1. Li2FeCrO4 (P-4m2): DFT (r2SCAN) magnetization M 0.00 μB/atom
2. ScRhBi (Pnma): DFT (r2SCAN) magnetization M 0.00 μB/atom
3. As₂Os₂Sr (I4/mmm): r2SCAN+rVV10 formation enthalpy -0.40 eV atom⁻¹
4. rhombohedral SnTe: DFT (r2SCAN) formation enthalpy -0.27 eV atom⁻¹; vs experiment: SnTe (Fm-3m): formation enthalpy -60.7 kJ/mol (298 K)
5. Tl2Ba2CaCu2O8 (I4/mmm): DFT (r2SCAN) largest local moment 0.44 Bohr magnetons, magnetization 0.00 T, spin polarization ratio at the Fermi energy (absolute value) 0.0 %, energy by which FM order is favored over the best competing order -33 meV per magnetic atom
6. Be₂Ni₅V (P4/mmm): DFT (r2SCAN) largest local moment 0.81 Bohr magnetons, magnetization 0.15 T, spin polarization ratio at the Fermi energy (absolute value) 65 %, energy by which FM order is favored over the best competing order 2 meV per magnetic atom
7. C₃Sb (P3̄m1): r2SCAN+rVV10 mean atomic volume 17.1 A^3/atom
8. AgSe₅TlZr₂ (P2₁/m): r2SCAN+rVV10 formation enthalpy -1.13 eV atom⁻¹